Bi2Sb2Te3 (space group R-3m), (11-20) surface, 4.4 Å film; PBEsol; surface energy 0.32 J/m2
(100) monoclinic IrIn surface (space group No. 12), 17.4 Å thick; PBEsol (remark: doubtful: the cells may differ in a second way, such as a distortion that only some of them made, so their differences needn't come from the stated change); surface energy 1.98 J/m2
(010) monoclinic ScBiS2 surface (space group No. 15), 5.5 Å thick; PET-OMat-S (machine-learned potential); surface energy 0.52 J/m2
(010) orthorhombic TaFeGe surface (space group No. 62), 3.8 Å thick; r2SCAN (remark: doubtful: it includes the strain energy of another functional's geometry); surface energy 1.80 J/m2
(100) orthorhombic YVO3 surface (space group No. 62), 11.2 Å thick; HSE06; surface energy 1.40 J/m2
(110) tetragonal Sc3Rh2Ag surface (space group No. 123), 9.0 Å thick; r2SCAN+D3(BJ)-ATM; surface energy 1.66 J/m2
(100) tetragonal PtNi8 surface (space group No. 139), 15.0 Å thick; r2SCAN; surface energy 2.37 J/m2
(010) monoclinic Sc2Zr2O7 surface (space group No. 12), 4.4 Å thick; SevenNet-0 (machine-learned potential); surface energy 1.05 J/m2
orthorhombic Li2O (lithium oxide) (space group No. 62), (001)-oriented surface, 5.8 Å thick; WC (remark: doubtful: it includes the strain energy of another functional's geometry); surface energy 0.61 J/m2
(10-10) hexagonal Ti3ZnN surface (space group No. 194), 14.7 Å thick; LDA (remark: doubtful: it includes the strain energy of another functional's geometry); surface energy 2.27 J/m2
(110) cubic Y2ZnIn surface (space group No. 225), 12.8 Å thick; MACE-MPA-0 (machine-learned potential); surface energy 0.97 J/m2
(11-20) rhombohedral Ag2CuAl2 surface (space group No. 160), 8.6 Å thick; HSE06 (remark: doubtful: it includes the strain energy of another functional's geometry); surface energy 0.99 J/m2
(100) monoclinic ordered PbS0.25Te0.75 surface (space group No. 12), 21.8 Å thick; r2SCAN; surface energy 0.40 J/m2
Pd8AuIn2 (space group C2/m), (110) surface, 7.7 Å film; HSE06 (remark: doubtful: it includes the strain energy of another functional's geometry); surface energy 1.42 J/m2
(100) triclinic Ag3Br2Cl2 surface (space group No. 2), 7.8 Å thick; MACE-MPA-0 (machine-learned potential); surface energy 0.10 J/m2
Ca3Ga4Al2 (space group C2/m), (010) surface, 6.6 Å film; r2SCAN; surface energy 1.04 J/m2